{"compound": "Zr3SiC", "space_group": "Cmcm, orthorhombic", "system": "(001)-oriented surface", "method": "learned potential, on a structure that it relaxed and DFT didn't", "ML-potential ΔE_ads(CO) on the ML-relaxed, not DFT-relaxed, structure [eV]": -2.54}
{"compound": "Zr2TiC3", "space_group": "P-3m1, trigonal", "system": "(10-12)-oriented surface", "method": "learned potential, on a structure that it relaxed and DFT didn't", "ML-potential ΔE_ads(CO) on the ML-relaxed, not DFT-relaxed, structure [eV]": -1.62}
{"compound": "SrRh4As3", "space_group": "P4/mmm", "system": "(001) surface", "method": "learned potential, on a structure that it relaxed and DFT didn't", "ML-potential ΔE_ads(CO) on the ML-relaxed, not DFT-relaxed, structure [eV]": -0.38}
{"compound": "Ta2V3Os", "space_group": "P6_3/mmc, hexagonal", "system": "(0001)-oriented surface", "method": "learned potential, on a structure that it relaxed and DFT didn't", "ML-potential ΔE_ads(CO) on the ML-relaxed, not DFT-relaxed, structure [eV]": -2.74}